Calculated properties

bare TiN(100), inhibitor layer of butanoic acid (bound by nPrCOOH → C4H7O2* + ½ H2), 1.78 nm² cell by r2SCAN+rVV10 (remark: this method missed its lab check on layers' densities and losses; its electronic state is in doubt) => saturation coverage, until sites run out or further molecules gain over 1.6 eV less than the first 5.6 molecules per nm²
methylated amorphous SiO2 as a model for SiOCH, with 2.8 Si–CH3 nm⁻² and 1.4 OH nm⁻², inhibitor layer of ethanol (bound by EtOH → C2H5O* + H*, opening a bond of the surface), 1.45 nm² cell by ωB97M-V//r2SCAN+rVV10 (remark: r2SCAN+rVV10 missed its lab check on layers' densities and losses; one patch of a glass that a learned potential made; sensitive to the site; the slab may have a lower form; this layer may not form) => saturation coverage, until sites run out or further molecules gain over 0.8 eV less than the first 3.4 molecules per nm²
amorphous HfO2 with 6.7 OH/nm², inhibitor layer of iodoethane (bound by EtI → C2H5* + I*), 1.19 nm² cell by HSE06-D3(BJ)//r2SCAN+rVV10 (remark: r2SCAN+rVV10 missed its lab check on layers' densities and losses; one patch of a glass that a learned potential made) => saturation coverage, until sites run out or further molecules gain over 0.5 eV less than the first 1.7 molecules per nm²
amorphous Si3N4 with 4.3×10¹⁴ cm⁻² NH2 and 4.3×10¹⁴ cm⁻² NH, inhibitor layer of benzaldehyde (bound by benzaldehyde + H* → C7H7O*), 1.16 nm² cell by r2SCAN+rVV10 (remark: this method missed its lab check on layers' densities and losses; one patch of a glass that a learned potential made; the slab has a lower form; this layer may not form) => saturation coverage, until sites run out or further molecules gain over 0.5 eV less than the first 4.3 molecules per nm²
bare Mo(110), inhibitor layer of (diethylamino)trimethylsilane (bound by SiMe3(NEt2) → C4H10N* + SiC3H9*), 1.54 nm² cell by r2SCAN+rVV10 (remark: this method missed its lab check on layers' densities and losses) => saturation coverage, until sites run out or further molecules gain over 0.9 eV less than the first 1.3 molecules per nm²
clean copper (111) surface, inhibitor layer of HCOOH (bound by HCOOH → CHO2* + ½ H2), 1.48 nm² cell by rev-vdW-DF2//r2SCAN+rVV10 (remark: r2SCAN+rVV10 missed its lab check on layers' densities and losses) => saturation coverage, until sites run out or further molecules gain over 0.5 eV less than the first 6.7 molecules per nm²
bare W(110), inhibitor layer of 2,2,6,6-tetramethyl-3,5-heptanedione (enol) (bound by Hthd → C11H19O2* + ½ H2), 1.48 nm² cell by optB88-vdW//r2SCAN+rVV10 (remark: r2SCAN+rVV10 missed its lab check on layers' densities and losses; this form may be reached only by further steps) => saturation coverage, until sites run out or further molecules gain over 2.0 eV less than the first 1.3 molecules per nm²
amorphous Al2O3 with 7.2 OH/nm², inhibitor layer of 1,3-diisopropylimidazol-2-ylidene (bound by IiPr → IiPr*), 1.11 nm² cell by ωB97M-V//r2SCAN+rVV10 (remark: r2SCAN+rVV10 missed its lab check on layers' densities and losses; one more molecule would fit; one patch of a glass that a learned potential made; the slab has a lower form) => saturation coverage, until sites run out or further molecules gain over 0.5 eV less than the first 0.9 molecules per nm²
bare Ru(0001), inhibitor layer of acetone (bound by acetone → C3H5O* + ½ H2), 1.57 nm² cell by optB88-vdW//r2SCAN+rVV10 (remark: r2SCAN+rVV10 missed its lab check on layers' densities and losses) => saturation coverage, until sites run out or further molecules gain over 1.0 eV less than the first 5.1 molecules per nm²
Si(100)-(2×1) surface with one NH2 and one H per dimer and all NH2 groups aligned on one side of the row, inhibitor layer of butanethiol (bound by BuSH + NH2* → C4H9S* + NH3), 1.18 nm² cell by r2SCAN+rVV10 (remark: this method missed its lab check on layers' densities and losses; this layer may not form) => saturation coverage, until sites run out or further molecules gain over 0.5 eV less than the first 3.4 molecules per nm²
native oxide of tungsten, modeled as amorphous WO3 with 4.1 OH per nm², inhibitor layer of pyridine (bound by pyridine + H* → C5H6N*), 1.46 nm² cell by HSE06-D3(BJ)//r2SCAN+rVV10 (remark: r2SCAN+rVV10 missed its lab check on layers' densities and losses; one more molecule would fit; one patch of a glass that a learned potential made; this layer may not form) => saturation coverage, until sites run out or further molecules gain over 0.5 eV less than the first 2.0 molecules per nm²
amorphous MoO3 slab with a surface OH density of 4.1 per nm², modeling the native oxide on molybdenum, inhibitor layer of ethanol (bound by EtOH + OH* → C2H5O* + H2O), 1.46 nm² cell by optB88-vdW//r2SCAN+rVV10 (remark: r2SCAN+rVV10 missed its lab check on layers' densities and losses; one patch of a glass that a learned potential made) => saturation coverage, until sites run out or further molecules gain over 0.6 eV less than the first 3.4 molecules per nm²